First-principles data

We ran r2SCAN on Ta4SbC2As (P-6m2) and found that its density ρ is 13.09 g/cc, its mean nearest-neighbour (NN) spacing is 2.356 Å, its unit-cell parameter a is 3.348 Å, its lattice constant c is 12.34 Å and its average distance from the Sb site to its 12 nearest neighbors is 3.122 Å.
We ran rev-vdW-DF2 on trigonal S₂Se₄Ti₃ (#164) and found that its theoretical band-gap energy is 0.00 eV.
We ran HISS+SOC on orthorhombic CuIn₃La₄ (#25) (+1% uniaxial strain along [010]) and found that its theoretical band-gap energy is 0.00 eV.
We ran r²SCAN+SOC on MgTiAu4 (Cmmm) and found that its N(E) within ~0.2 eV of EF is 0.333 states/eV per atom.
When orthorhombic Br₅ClNa₂V₂ (#38) is calculated with r²SCAN+rVV10 (remark: not the ground state), the heat of formation is -1.56 eV/atom.
When monoclinic BaMnOS (#11) (+2% biaxial strain in the (010) plane) is calculated with LDA+U, the magnetic moment per atom is 0.00 μB/atom.
We ran r²SCAN+rVV10 on tetragonal Co₃CuNi₂ (#123) and found that its theoretical band-gap energy is 0.00 eV.
When Ag2NiGeS4 (I-4) is calculated with vdW-DF2, the average volume per atom is 23.8 A^3/atom.